Simulation summary

1. Nb1 O4 V1 in P4̄2₁m, tetragonal, (100) surface, 7.0 Å thick film: vdW-DF net magnetic moment 0.2 μB per atom
2. Ag1 Ga1 Pd2 in P4/mmm, tetragonal: PET-OMat-S (machine-learned potential) formation energy -0.4 eV per atom
3. Au13 Pd3 in Amm2, orthorhombic, neutral Pd vacancy defect (Vac(Pd)) (next to 11 Au and 1 Pd), 32-atom host supercell: DFT-r2SCAN density of states within about 0.4 eV of the Fermi level 0.291 states/eV per atom
4. ordered Ga₀.₄Al₀.₆P₀.₂As₀.₈ in Imm2, orthorhombic, (100) surface, 8.0 Å thick film: DFT (LDA) calculated smallest direct gap 1.514 eV
5. S2 Zr5 in C2/c, monoclinic: DFT-HSE06 calculated band gap 0.0 eV
6. RbLiMoO₄ (rubidium lithium molybdate) in Cc, monoclinic, Li-site Zn (Zn(Li)), sublattice concentration 1/4: DD-PBE0 (remark: doubtful) calculated widest gap near the Fermi level 3.642 eV
7. Nb4 W3 in R3̄m, rhombohedral, (0001) surface, 13.0 Å thick film: WC density of states within about 0.2 eV of the Fermi level 0.805 states/eV per atom
8. MgWO₄ (magnesium tungstate) in C2/c, monoclinic: HSE06+D3 lattice constant a 6.243 Å, lattice constant b 12.54 Å, lattice constant c 4.829 Å, density 6.191 g/cm³, mean distance to the nearest neighbour 1.846 Å, β of the conventional cell 129.4 ° [measured: MgWO4 (P2/c): density 6.89 g/cm³]
9. KCO₂H in Cmcm, orthorhombic, (100) surface, 8.8 Å thick film: SCAN electron affinity 2.4 eV
10. TaSn2S4Se2 in C2/m, neutral Se interstitial, 27-atom cell, from the pure elements: r2SCAN+D3(BJ) formation energy 1.5 eV
11. Ca2 In1 Pt2 in C2/c, monoclinic, (010) surface, 8.5 Å thick film: DFT-r2SCAN surface energy 1.0 J/m²
12. Sc4PdGa3 in Pmm2, neutral C interstitial, 32-atom cell: DFT-HSE06 density of states within about 0.4 eV of the Fermi level 0.473 states/eV per atom
13. FrRhF6 in R-3: DFT-PBEsol elastic constant C13 3.50 GPa, elastic constant C33 27.00 GPa, elastic constant C44 2.29 GPa, largest spin moment on one atom 1.031 μB, Poisson's ratio (Hill average) 0.281, longitudinal speed of sound in a polycrystal 1.750 km/s
14. As1 Pd1 Rh1 in P4/nmm, tetragonal, (100) surface, 3.9 Å thick film: r2SCAN+D3(BJ)-ATM density of states within about 0.2 eV of the Fermi level 0.423 states/eV per atom
15. Ir3 Mg1 V2 in P4/mmm, tetragonal, (110) surface, 9.9 Å thick film: DFT-r2SCAN density of states within about 0.2 eV of the Fermi level 0.841 states/eV per atom
16. Ba1 Cl2 O8 in Fddd, orthorhombic, O-site N (N(O)) (2-fold site), sublattice concentration 1/32: DSH calculated gap between filled and empty levels 5.713 eV, net spin moment of the cell 1 μB, largest spin moment on one atom 0.586 μB
17. TlAu3O6 in C2/m: DFT (LDA) volume 14 Å³ per atom
18. durangite (NaAlAsO₄F): DFT-HSE06 shortest distance between two atoms 1.684 Å
19. Cs1 La1 S1 Te1 in R3m, rhombohedral, (112̄0) surface, 11.2 Å thick film: r2SCAN+SOC ionization potential 4.0 eV
20. Ag1 Mg4 Pt2 in R3̄m, rhombohedral, Ag-site Ni (Ni(Ag)), sublattice concentration 1/4: TM density of states within about 0.4 eV of the Fermi level 0.364 states/eV per atom
21. LiCd2GaSe2S2 in Fmm2: DFT (LDA) calculated band gap 1.4 eV
22. Ag5 Sb1 Zn1 in P4/mmm, tetragonal: DFT-PBEsol elastic constant C33 112.4 GPa, elastic constant C44 37.62 GPa, Poisson's ratio (Hill average) 0.386
23. Al3 Ni2 Ru1 in P4/mmm, tetragonal, (101) surface, 11.2 Å thick film: DFT-PBEsol density of states within about 0.2 eV of the Fermi level 0.567 states/eV per atom
24. Ca4 F2 O3 in C2/m, monoclinic, (001) surface, 14.3 Å thick film: DFT-HSE06 surface energy 0.4 J/m²